Computed values

LiPd7 in Fm-3m by GFN1-xTB (tight binding) -> volume 15.3 Å³/atom
C5 Mo2 Ta1 W2 in P3m1, P3m1-ordered, unlike-pair fraction 20% by r2SCAN meta-GGA -> density of states within about 0.4 eV of the Fermi level 0.280 states/eV per atom, energy relative to the P3m1 order with 7% unlike pairs 0.504 meV/atom